DFT results

Crystal, Space group, System, Functional, Result
orthorhombic ZrPdIn₂, #63, "(001) face, slab thickness = 13.9 Å", DFT-r2SCAN, calculated Eg 0.00 eV
tetragonal AgGa₆Sn, #123, "neutral tin vacancy (V(Sn)), 32-atom supercell, referenced to the pure elements", r2SCAN+rVV10, E_f 0.00 eV